Computed values

crystal; system; method; remark; d_min(Mo_ads-Mo_surf) [Å]; d_min(Mo–Si), adsorbate Mo to surface Si [Å]
atomic molybdenum adsorbed on the Si-terminated (110) surface of Mo3Si with 5.9 preadsorbed oxygen atoms per nm²; in-plane cell area 1.35 nm²; rev-vdW-DF2; the layer rearranges into a higher form than its reference, and a lower one may exist; 2.40; 2.48